First-principles data

compound & system & theory & remark & vacuum work function [eV] \\
\hline
STaTe & 2D sheet & DFT-PBEsol & doubtful & 4.17 \\
Hf$_2$S$_6$V & 2D sheet & rev-vdW-DF2 & - & 6.01 \\